Formula	System	Theory	Remark	Number of contacts per unit area between film Mg and electrode Ni atoms [per nm²]	Minimum d(Mg–Ni) across the interface (film Mg, electrode Ni) [Å]	Average length of interfacial contacts between Mg atoms of the film and Ni atoms of the electrode [Å]
a shorted capacitor of wurtzite Zn0.67Mg0.33O (0001) between Ni-ended NiAl(001) electrodes	8 cation planes thick, ordered alloy with zigzag chains of the rarer cation, CsCl-type NiAl strained to fit the film, abrupt single-domain model, at the interface that the polarization points away from	r²SCAN+rVV10	not checked against measurements	7.3	2.79	2.96